DFT-r2SCAN gives the (0001) facet of gadolinium chromium oxide (Gd₆CrO₁₂) [R-3, rhombohedral] (on: anion) an energy of adsorption Ead of H bound to an anion of -2.08 eV.
DFT-r2SCAN gives the (100) facet of plutonium vanadium oxide (PuV₂O₇) [Pa-3, cubic] (on: anion) an energy of adsorption Ead of H bound to an anion of -0.82 eV.
r2SCAN+U predicts that the (110) surface of AlMoO5 [C2/c] (on: anion) has an energy of adsorption Ead of H bound to an anion of -3.01 eV.
r2SCAN+U gives the (001) facet of rhodium titanium oxide (RhTi₂₃O₄₈) [Cm, monoclinic] (on: anion) an energy of adsorption Ead of H bound to an anion of -1.58 eV.
DFT-r2SCAN predicts that the (010) columbite-type zinc metavanadate surface has an energy of adsorption Ead of H bound to an anion of -0.67 eV.
r2SCAN+U predicts that the (111) facet of gallium titanium oxide (GaTi₃O₈) [P-1, triclinic] (on: anion) has an energy of adsorption Ead of H bound to an anion of -1.39 eV.
DFT-r2SCAN predicts that the (2-11) facet of zinc scandium niobium oxide (ZnSc₅Nb₆O₂₄) [P-1, triclinic] (on: anion) has an energy of adsorption Ead of H bound to an anion of -2.80 eV.
r2SCAN+U predicts that the (110) Ce₃(PO₄)₄ surface [P-1, triclinic] (on: anion) has an energy of adsorption Ead of H bound to an anion of -1.83 eV.
DFT-r2SCAN gives the (010) facet of bismuth indium tin oxide (BiInSn₂O₈) [Immm, orthorhombic] (on: anion) an energy of adsorption Ead of H bound to an anion of -1.82 eV.
r2SCAN+U predicts that the (110) facet of yttrium manganese oxide (Y₂Mn₂O₇) [Fd-3m, cubic] (on: anion) has an energy of adsorption Ead of H bound to an anion of -2.38 eV.
r2SCAN+U+rVV10 predicts that the (001) surface of Ca7AgW8O32 [P-4] (on: anion) has an energy of adsorption Ead of H bound to an anion of -1.86 eV.
DFT-r2SCAN predicts that the (111) facet of neodymium copper oxide (NdCuO₃) [Pbcm, orthorhombic] (on: anion) has an energy of adsorption Ead of H bound to an anion of -1.90 eV.
DFT-r2SCAN predicts that the (101) surface of Gd2Th2UO10 [Immm] has an energy of adsorption Ead of H bound to an anion of -1.11 eV.
DFT-r2SCAN gives the (001) facet of barium neodymium bismuth oxide (Ba₂NdBiO₆) [P2₁/c, monoclinic] (on: anion) an energy of adsorption Ead of H bound to an anion of -1.45 eV.
r2SCAN+U gives the (112) facet of samarium nickel manganese oxide (Sm₂NiMnO₆) [P2₁/c, monoclinic] (on: anion) an energy of adsorption Ead of H bound to an anion of -1.89 eV.
DFT-r2SCAN gives the (11-20) facet of barium manganese titanium oxide (Ba₂MnTiO₆) [R3m, rhombohedral] (on: anion) an energy of adsorption Ead of H bound to an anion of -1.34 eV.
DFT-r2SCAN predicts that the (10-2) facet of lanthanum tantalum vanadium oxide (LaTa₂VO₉) [P2₁, monoclinic] (on: anion) has an energy of adsorption Ead of H bound to an anion of -0.97 eV.
DFT-r2SCAN predicts that the (001) facet of lanthanum cerium oxide (La₂Ce₄O₁₁) [P2₁/c, monoclinic] (on: anion) has an energy of adsorption Ead of H bound to an anion of -0.87 eV.
r2SCAN+U with 4 eV on Ni predicts that the (11-2) surface of Y2MgNiO6 [P21/c] (on: anion, u: Ni 4) has an energy of adsorption Ead of H bound to an anion of -2.71 eV.
DFT-r2SCAN gives the (110) trirutile iron tellurate surface (on: anion) an energy of adsorption Ead of H bound to an anion of -1.85 eV.
DFT-r2SCAN predicts that the (01-15) surface of La2Th2UO10 [R-3m] (on: anion) has an energy of adsorption Ead of H bound to an anion of -1.26 eV.
r2SCAN+U with 0 eV on Fe gives the (1-10) Na₄Fe₅Ge₇O₂₄ surface [P1, triclinic] (on: anion, u: Fe 0) an energy of adsorption Ead of H bound to an anion of -1.84 eV.
DFT-r2SCAN gives the (010) surface of PbCe2ThGe4O16 [C2] (on: anion) an energy of adsorption Ead of H bound to an anion of -2.04 eV.
r2SCAN+U gives the (010) facet of titanium tungsten oxide (Ti₁₃W₂O₃₂) [Pmm2, orthorhombic] (on: anion) an energy of adsorption Ead of H bound to an anion of -0.48 eV.
r2SCAN+U gives the (010) facet of cesium molybdenum oxide (Cs₃MoO₅) [Ibam, orthorhombic] (on: anion) an energy of adsorption Ead of H bound to an anion of -2.58 eV.
r2SCAN+U gives the (100) facet of potassium molybdenum oxide (K₃Mo₂O₈) [C2/c, monoclinic] (on: anion) an energy of adsorption Ead of H bound to an anion of -2.43 eV.
DFT-r2SCAN predicts that the (011) facet of UV₂O₈ (uranyl metavanadate) [Pnma, orthorhombic] has an energy of adsorption Ead of H bound to an anion of -0.56 eV.
DFT-r2SCAN gives the (10-1) surface of TlMgB5O10 [P21/c] (on: anion) an energy of adsorption Ead of H bound to an anion of -1.89 eV.
r2SCAN+U predicts that the (100) facet of manganese hafnium titanium oxide (MnHfTi₄O₁₂) [Cmmm, orthorhombic] (on: anion) has an energy of adsorption Ead of H bound to an anion of -2.92 eV.
DFT-r2SCAN gives the (10-1) CmTi₂O₆ surface [C2/m, monoclinic] (on: anion) an energy of adsorption Ead of H bound to an anion of -2.12 eV.
r2SCAN+U gives the (100) facet of CaMnO₃ (calcium manganate) [Pnma, orthorhombic] (on: anion) an energy of adsorption Ead of H bound to an anion of -2.07 eV.
r2SCAN+U predicts that the (010) facet of strontium iron scandium oxide (Sr₂FeScO₅) [Pmc2₁, orthorhombic] (on: anion) has an energy of adsorption Ead of H bound to an anion of -0.93 eV.